Calculated properties

- AcNiSbH (space group P3m1): r²SCAN formation energy -0.8 eV atom⁻¹
- La2PdAgAs2O2 (space group P-4m2): r²SCAN formation energy -1.9 eV atom⁻¹
- MgZrAu2Ga2 (space group P-6m2): r²SCAN formation energy -0.6 eV atom⁻¹
- Nb3Ge (space group I-4): r²SCAN calculated density 8.33 g/cm^3 [experimental value: Nb3Ge (β-W type, Pm-3n): density = 8.47 g/cm³ (X-ray density)]
- Na3Bi2MnSe6 (space group P-1): r2SCAN+rVV10 formation energy -0.9 eV atom⁻¹
- Li4CoHfO6 (space group C2): r2SCAN+U average volume per atom 9 Å3/atom
- SrCuPuO5 (space group C2/c): r²SCAN average volume per atom 15 Å3/atom
- C9H10ClNO2 (space group P-1): r2SCAN+rVV10 H–Cl nearest-neighbor distance 2.11 Å